Calculated properties

compound & case & method & remark & reactive adsorption energy from the gas (negative if exothermic) [eV] \\
\hline
ClF3 adsorbed on bare GaN(10-10) & coverage 1.01 per nm², reacted: split into Cl (on N) and 3 × F (on Ga), 3 Cl-F bonds opened & RPBE-D3//r2SCAN+rVV10 & not checked against measurements & -7.41 \\